Computed values

ScBeMgF7 (R3, No. 146) / HSE / computed band gap 9.29 eV
bismuthinite (Bi2S3) (Pnma) / GGA-PBE / net moment 0.00 μB per atom